Simulation summary

LiInSe2 (space group Pna21) by r2SCAN+rVV10, averaged at 300 K => average effective mass of holes 1.29 mₑ
ZrOsSn (space group P-62m), element: Sn by a learned potential, harmonic, on a structure that the potential relaxed and DFT didn't => lowest Γ-point optical phonon frequency from a machine-learned potential (negative if imaginary) 103 1/cm, highest Γ-point phonon frequency without LO-TO splitting (machine-learning potential) 237 1/cm, lowest cell-doubling zone-boundary phonon frequency (MLIP, imaginary modes shown as negative) 63 1/cm, imaginary soft-mode frequency from an ML potential (most negative value, 0 if none) 0 1/cm, highest phonon frequency from a machine-learned interatomic potential 259 1/cm, average vibrational frequency calculated with a machine-learned force field 150 1/cm